Simulation summary

r2SCAN gives a randomly mixed alloy of Ca0.25Y0.75Mn2Ge2 (space group I4/mmm, no. 139) an enthalpy of mixing of 4.1 meV atom⁻¹, an alloy interaction parameter of 0.108 eV per shared site, a spin magnetisation per atom of 0.00 μB/atom, a crystallographic density Dx of 6.03 g/cm³ and a volume expansion relative to Vegard's rule of -0.1 %. r2SCAN predicts that a randomly mixed alloy of CuAgO (space group Pn-3m, no. 224) (remark: The cell didn't keep the structure that is given, since it was strained by 7%, so its values are those of a distorted form) has an enthalpy of mixing of -14.9 meV atom⁻¹, an alloy interaction parameter of -0.089 eV per shared site, a crystallographic density Dx of 6.84 g/cm³ and a volume expansion relative to Vegard's rule of 0.6 %.